First-principles data

formula & space group & theory & remark & energy relative to the Pbam phase [meV per atom] \\
\hline
cubic lead zirconate & Pm-3m, No. 221 & DFT-LDA & doubtful: it includes the strain energy of another functional's geometry & 61.07 \\